DFT results

| Formula | Case | Functional | Remark | Result |
|---|---|---|---|---|
| two-atom system of uncharged Cr and Ag in free space | lowest electronic state found, spin-unrestricted | scalar-relativistic r2SCAN | - | net number of unpaired spins at a separation of 2.2 Å 5; net number of unpaired spins at a separation of 2.4 Å 5 |
| two-atom system of uncharged Ne and Rh in free space | lowest electronic state found, spin-unrestricted | scalar-relativistic LDA | unlike r2SCAN's | net number of unpaired spins at a separation of 2 Å 1; net number of unpaired spins at a separation of 2.2 Å 1; net number of unpaired spins at a separation of 2.4 Å 1; net number of unpaired spins at a separation of 2.6 Å 1; net number of unpaired spins at a separation of 2.8 Å 1 |
| two-atom system of uncharged Ni and Mo in free space | lowest electronic state found, spin-unrestricted | scalar-relativistic r2SCAN | - | net number of unpaired spins at a separation of 0.6 Å 4; net number of unpaired spins at a separation of 0.7 Å 4; net number of unpaired spins at a separation of 0.8 Å 4; net number of unpaired spins at a separation of 0.9 Å 4; net number of unpaired spins at a separation of 1 Å 4; net number of unpaired spins at a separation of 1.1 Å 4 |
| two-atom system of uncharged P and Mn in free space | lowest electronic state found, spin-unrestricted | scalar-relativistic MP2 | unlike r2SCAN's | net number of unpaired spins at a separation of 1.1 Å 0.00; net number of unpaired spins at a separation of 1.3 Å 0.00; net number of unpaired spins at a separation of 1.4 Å 0.00; net number of unpaired spins at a separation of 1.5 Å 2; net number of unpaired spins at a separation of 1.6 Å 2 |